With r2SCAN+rVV10, we obtain for a free-standing HfO2 slab (parent phase: monoclinic P21/c, orientation: (-111), cation layers: 5) (adsorbate density 6 H2O/44 Å² on each face) (remark: not checked against measurements) a bulk-referenced out-of-plane strain between cation planes 1 and 2 (labeled from the surface, two-face average) of 0.0 % and a bulk-referenced out-of-plane strain between cation planes 2 and 3 (labeled from the surface, two-face average) of 0.2 %.

Calculations on a free-standing (101) film of 4 cation layers cut from anatase (I41/amd) TiO2 (2×1 cell, with 1 × (O replaced by 2 Cl) on each face per 39 Å² cell) with r2SCAN+rVV10 (remark: not checked against measurements) yield a bulk-referenced out-of-plane strain between cation planes 1 and 2 (labeled from the surface, two-face average) of 0.7 % and a bulk-referenced out-of-plane strain between cation planes 2 and 3 (labeled from the surface, two-face average) of 0.4 %.

With r2SCAN+rVV10, we obtain for a t-ZrO2 (101) slab in vacuum (P42/nmc, 5 cation layers) (orientation given for a 3.6 × 3.6 × 5.2 Å bulk cell, top and bottom each with 4 × (O exchanged for 2 F) per 45 Å²) (remark: not checked against measurements; it may have no barrier to the lower form; only metastable) a bulk-referenced out-of-plane strain between cation planes 1 and 2 (labeled from the surface, two-face average) of 4.8 % and a bulk-referenced out-of-plane strain between cation planes 2 and 3 (labeled from the surface, two-face average) of 0.9 %.

Calculations on a free-standing (100) film of 7 cation layers cut from antipolar orthorhombic (Pbca) Hf0.5Zr0.5O2 (indexed on a 10.0 × 5.2 × 5.1 Å cell, Hf and Zr in alternate planes, bare) with r2SCAN+rVV10 (remark: this method missed its lab check) yield a relative change in interlayer spacing from the bulk value for cation layers 1 and 2 (layer 1 at the face with the higher vacuum level) of -2.2 %, a relative change in interlayer spacing from the bulk value for cation layers 2 and 3 (layer 1 at the face with the higher vacuum level) of 12.6 %, a relative change in interlayer spacing from the bulk value for cation layers 3 and 4 (layer 1 at the face with the higher vacuum level) of -0.4 % and a relative change in interlayer spacing from the bulk value for cation layers 4 and 5 (layer 1 at the face with the higher vacuum level) of 0.0 %.

With r2SCAN+rVV10, we obtain for a free-standing (01-11) film of 6 cation layers cut from hexagonal (P-3m1) La2O3 (indexed on a 3.9 × 3.9 × 6.1 Å cell, 2×1 cell, with 3 HF taken up on each face per 55 Å² cell) (remark: not checked against measurements) a bulk-referenced out-of-plane strain between cation planes 1 and 2 (labeled from the surface, two-face average) of 2.8 %, a bulk-referenced out-of-plane strain between cation planes 2 and 3 (labeled from the surface, two-face average) of 1.8 % and a bulk-referenced out-of-plane strain between cation planes 3 and 4 (labeled from the surface, two-face average) of -0.5 %.

With r2SCAN+rVV10, we obtain for a free-standing (111) film of 5 cation layers cut from cubic (fluorite, Fm-3m) CeO2 (with 1 × (3 O replaced by 2 N) on each face per 51 Å² cell) (remark: not checked against measurements) a bulk-referenced out-of-plane strain between cation planes 1 and 2 (labeled from the surface, two-face average) of -2.2 % and a bulk-referenced out-of-plane strain between cation planes 2 and 3 (labeled from the surface, two-face average) of 0.0 %.